- ZrNbP (P63mc), (10-13) surface: r²SCAN E_surf 1.80 J m⁻²
- MgPtO2(OH)2 (Pm): HSE06+D3 mean atomic volume 8.2 Å³ per atom
- Co9Ni7H4 (cobalt nickel hydride) (Cmmm, no. 65): r²SCAN ΔEf 0.01 eV/atom
- CoFe2S6 (P21): r2SCAN+rVV10 ΔEf -0.53 eV/atom
- Mg2AlCr3Te8 (P-4m2): r²SCAN ρ_calc 5.54 g/cm³, cohesive energy 3.00 eV/atom, DOS at EF 0.251 per eV per atom
- Li2TlBr2Cl (P-4m2): r²SCAN mean atomic volume 25.8 Å³ per atom
- Cu3HfTe3I (R3m): r2SCAN+rVV10 magnetization M 0.00 μ_B/atom
- ErRhGeH (Pnma, no. 62): r²SCAN (remark: 4f moments left out) magnetization M 0.00 μ_B/atom